DFT results

Formula & Space group & System & Method & Result \\
\hline
MgZr2 & R-3m & r2SCAN structure & DFT (r2SCAN) & product ρλ of resistivity and mean free path (constant mean free path, along a) 14.8 ×10⁻¹⁶ Ω m²; product ρλ of resistivity and mean free path (constant mean free path, along c) 97.9 ×10⁻¹⁶ Ω m²; product ρλ of resistivity and mean free path (constant mean free path, from the conductivity's mean over directions) 20.6 ×10⁻¹⁶ Ω m² \\
triclinic Mo3Cu2Se4 & No. 2 & r2SCAN-relaxed structure, a < b < c & LAK & product ρλ of resistivity and mean free path (constant mean free path, from the conductivity's mean over directions) 82.3 ×10⁻¹⁶ Ω m² \\